non-crystalline HfO<sub>2</sub> carrying 6.7 fluorine atoms per nm² of surface, Xe atom (bonded to 2 F) of intact adsorbed XeF2, 0.84 nm⁻² coverage by r2SCAN+rVV10 (remark: one small patch, and a learned potential made the glass; the surface is metastable, as it has a lower form; at best metastable, as a reacted form is lower) → shortest Xe–F bond 1.95 Å, longest Xe–F bond 2.10 Å, height relative to the topmost heavy atom of the surface before adsorption 0.9 Å